Calculated properties

HSE06+SOC predicts that holes in ZnPdPt2O6 [Cmmm, no. 65] has a thermopower S with 1e+18 carriers/cm³ at 300 K of 641 uV/K, a thermopower S with 1e+19 carriers/cm³ at 300 K of 443 uV/K, a thermopower S with 1e+20 carriers/cm³ at 300 K of 252 uV/K and a thermopower S with 1e+21 carriers/cm³ at 300 K of 85 uV/K.
r²SCAN+SOC gives BaAl2As2 [P2_1/c, no. 14] (remark: The undoped crystal's own electrons and holes change the coefficient by 10 μV/K or more up to 10¹⁸ per cm³ at 900 K, and the second set's often at heavier doping and lower temperature too. Those values hang on the gap, and on giving electrons and holes the same relaxation time. r2SCAN usually makes a gap too narrow. HSE06 gives these bands a gap of 1.51 eV) a σ/τ in the direction of maximum conductivity at zero doping and T = 600 K of 5.2e-05 ×10¹⁸ per Ω m s, a σ/τ in the direction of maximum conductivity at zero doping and T = 900 K of 0.0053 ×10¹⁸ per Ω m s, an undoped electrical conductivity over relaxation time along the second principal axis at 600 K of 3.5e-05 ×10¹⁸ per Ω m s, an undoped electrical conductivity over relaxation time along the second principal axis at 900 K of 0.0040 ×10¹⁸ per Ω m s, an undoped conductivity-to-relaxation-time ratio in the third most conductive principal direction at 600 K of 2.5e-05 ×10¹⁸ per Ω m s and an undoped conductivity-to-relaxation-time ratio in the third most conductive principal direction at 900 K of 0.0030 ×10¹⁸ per Ω m s.